Simulation summary

MnPO$_{3}$F·2H$_{2}$O in P$\bar{1}$ / r2SCAN+U+rVV10 / exfoliation energy 34.7 meV/Å² / exfoliation energy 42 meV/atom / exfoliation energy without relaxing the layer 53.0 meV/Å² / layer ionisation energy 5.42 eV
ZnS(11$\bar{2}$1) in P6$_{3}$mc, top layer ZnS, then ZnS / r2SCAN meta-GGA / mean surface energy 0.60 J/m² / mean tensile surface stress averaged over directions 0.1 N/m
ordered WSe$_{0.5}$S$_{1.5}$ in Pm / r2SCAN+rVV10 / energy of formation -0.84 eV/atom
RbScO$_{2}$(10$\bar{1}$1) in R$\bar{3}$m, top layer a half-occupied layer of Rb, then O / r2SCAN meta-GGA / outer atoms move out from slab middle (Rb) 1.12 Å
YCuS2 in Pnma, Cl on S's site, site 4c at 0.3 0.25 0.26, in the growth that favours it most / r2SCAN with HSE06 band edges (remark: further charges may be stable) / formation energy with Fermi level in mid gap 0.79 eV
CsOH·2H$_{2}$O in Pca2$_{1}$, Li$_{i}$ center / r2SCAN with HSE06 band edges (remark: further charges may be stable) / transition level above valence band (+1/0) 4.82 eV / transition level below conduction band (+1/0) 1.61 eV
Ca$_{2}$Ir$_{2}$Si(110) in C2/c, top layer Ca, then Ir / r2SCAN meta-GGA / tensile surface stress averaged over directions 1.5 N/m
Ba$_{4}$MgSi$_{2}$N$_{6}$ in Fddd, La$_{Ba}$ center, on the 16g position, fractional coordinates 0.12, 0.12, 0.29 / HSE06 hybrid DFT (remark: further charges may be stable) / transition level above valence band (+1/0) 2.53 eV / transition level below conduction band (+1/0) 0.02 eV
C$_{14}$H$_{18}$O$_{12}$S$_{2}$Zn(021) in P$\bar{1}$, top layer O, then 3 H / r2SCAN+rVV10 / outer atoms move out from slab middle (O) -0.39 Å
ordered BeTe$_{0.6}$Se$_{0.4}$(100) in I$\bar{4}$m2, top layer Be$_{5}$Te$_{3}$Se$_{2}$, then Be$_{5}$Te$_{3}$Se$_{2}$ / r2SCAN meta-GGA / outer atoms move out from slab middle (Se) -0.09 Å / outer atoms move out from slab middle (Te) 0.26 Å
SrMgPdSn2 in P4/nmm, (001) surface, ending in half a plane of Sr over Pd / r2SCAN meta-GGA / work function 2.61 eV
α-Al$_{2}$O$_{3}$, (La$_{Al}$–Zn$_{Al}$) defect complex / r2SCAN meta-GGA (remark: La_Al–Zn_Al(+3) may not be converged; the host may rearrange around La_Al–Zn_Al(+2); the host may rearrange around La_Al–Zn_Al(+3)) / transition level above valence band (+3/+2) -0.54 eV
Ba2DySbO6 in Fm-3m, Si on Sb's site / r2SCAN with HSE06 band edges (remark: further charges may be stable) / zero phonon line (electron capture at charge 0) 4.21 eV / relaxation energy (electron capture at charge 0) 1.22 eV / mean phonon energy (electron capture at charge 0) 59 meV / lower bound on the Huang Rhys factor (electron capture at charge 0) 20.7 / classical barrier to nonradiative capture (electron capture at charge 0) 1.85 eV / emission peak if radiative (electron capture at charge 0) 3.00 eV
Ba$_{2}$MgC$_{6}$O$_{6}$N$_{6}$ in R$\bar{3}$, V$_{Mg}$ center / DD-RSH-CAM (remark: further charges may be stable) / transition level above valence band (-1/-2) 1.74 eV / transition level below conduction band (-1/-2) 5.61 eV
c-BAs, (Si$_{B}$–H$_{i}$) defect complex / HSE06 hybrid DFT (remark: shallow levels aren't counted) / only stable charge 0 e
Co$_{3}$InSnS$_{2}$ in R$\bar{3}$m, Cl$_{S}$ center, in the growth limit that most favours this defect / r2SCAN with HSE06 band edges / formation energy with Fermi level in mid gap 1.26 eV
VWO$_{4}$(110) in Cmmm, top layer O, then V / r2SCAN meta-GGA / work function 5.38 eV
Rb$_{2}$AgCl$_{3}$(100) in Pnma, top layer Rb, then Cl, from the bulk band edges / HSE06 hybrid DFT / electron affinity 1.83 eV
rutile SnO$_{2}$ in P4$_{2}$/mnm, (V$_{O}$–V$_{Sn}$) defect complex / HSE06 hybrid DFT (remark: v_O–v_Sn can rearrange into a lower defect) / transition level above valence band (-1/-2) 1.93 eV / transition level below conduction band (-1/-2) 0.91 eV
A-La$_{2}$O$_{3}$, (V$_{La}$–H$_{i}$) defect complex / HSE06 hybrid DFT / transition level above valence band (-2/-4) 4.11 eV / transition level below conduction band (-2/-4) 1.19 eV
YF3, O migration by the interstitial mechanism, orthorhombic, charge -2 / RPA+ on r2SCAN's orbitals (remark: this method missed its lab check) / migration barrier (within the (1 0 0) plane) 1.02 eV
Sr$_{3}$GaP$_{3}$(100) in Cmce, top layer 2 Sr, then 2 P / r2SCAN+rVV10 / surface energy 0.62 J/m2
2H-SiC in P6$_{3}$mc, V$_{C}$ center, in the growth limit that most favours this defect / r2SCAN with HSE06 band edges / formation energy with Fermi level in mid gap 4.16 eV
CaSnO$_{3}$ in R$\bar{3}$, Sn$_{i}$ center / r2SCAN with HSE06 band edges (remark: further charges may be stable) / transition level above valence band (+4/+2) 2.86 eV / transition level below conduction band (+4/+2) 1.93 eV / transition level above valence band (+2/0) 3.81 eV / transition level below conduction band (+2/0) 0.99 eV
Cu$_{4}$TiTe$_{4}$(112) in I$\bar{4}$2m, top layer Ti, then 4 Te, from the bulk band edges / HSE06 hybrid DFT / ionization energy 4.57 eV
Ca$_{6}$NbO$_{8}$(110) in Fm$\bar{3}$m, top layer a half-occupied layer of Ca, then 2 O, from the bulk band edges / HSE06 hybrid DFT / electron affinity 2.37 eV
monoclinic SF$_{6}$, V$_{F}$ center / DD-RSH-CAM / transition level above valence band (+1/0) 7.31 eV / transition level below conduction band (+1/0) 7.67 eV / transition level above valence band (0/-1) 11.24 eV / transition level below conduction band (0/-1) 3.74 eV
stannite Cu$_{2}$CoGeS$_{4}$ / r2SCAN meta-GGA / energy of formation -0.46 eV/atom
TlAcI in P$\bar{3}$m1 / r2SCAN+rVV10 / energy of formation -1.11 eV/atom
orthorhombic Si$_{2}$N$_{2}$O, Ti$_{i}$ diffusion, 2+ charge state, unpaired electrons: 2 / RPA+ on r2SCAN's orbitals (remark: this method missed its lab check) / migration barrier (along [0 0 1]) 0.95 eV
ScTi$_{4}$N$_{5}$(011) in Immm, top layer a half-occupied layer of N, then Ti, N, Ti, N and Sc / r2SCAN meta-GGA / tensile surface stress averaged over directions 0.4 N/m
wurtzite BeO in P6$_{3}$mc, (Li$_{Be}$–V$_{O}$) defect complex / r2SCAN meta-GGA / binding energy (positive if they attract) (Li_Be(-1) + v_O(+2) → Li_Be–v_O(+1)) 1.79 eV / binding energy (positive if they attract) (Li_Be(-1) + v_O(+1) → Li_Be–v_O(0)) 1.20 eV / binding energy (positive if they attract) (Li_Be(-1) + v_O(0) → Li_Be–v_O(-1)) 0.31 eV